DFT results

Crystal; Symmetry; System; Functional; Remark; Result
WMoN2; P3m1; neutral Mo vacancy, 36-atom cell; r²SCAN+SOC; -; density of states within about 0.4 eV of the Fermi level 0.490 states/eV per atom
monoclinic SnGeSeTe; Pm; 2D sheet, layer count 1; rev-vdW-DF2; doubtful; electron affinity 4.36 eV
TaZrN; -; (100) film, about 8 Å thick; PBE; -; calculated band gap 0.00 eV
rhombohedral Ga4AlP2As3; R3m; (11-20) slab, 7.8 Å thin film; LDA; -; surface energy 0.87 J/m²